Computed values

* ZrTiGe (P4/nmm): r2SCAN meta-GGA lattice parameter a 3.831 angstrom, cell parameter along the c axis 7.413 angstrom, ρ 6.463 g cm⁻³, average nearest-neighbour interatomic distance 2.742 angstrom, mean Ge–neighbor distance (9 nearest neighbors) 2.768 angstrom
* Sc2Co4BCSi2 (Amm2): MACE-MPA-0 (machine-learned potential) Voigt–Reuss–Hill shear modulus 76.61 GPa, Young's modulus (Voigt–Reuss–Hill average) 195.2 GPa, maximum phonon frequency at Γ (simulation cell) 478.4 cm⁻¹, excess enthalpy over a mechanical mixture of I4mm ScCo2BSi and I4mm ScCo2CSi -13.16 meV per atom, VRH Poisson's ratio 0.274, polycrystalline longitudinal sound velocity 6.506 km s⁻¹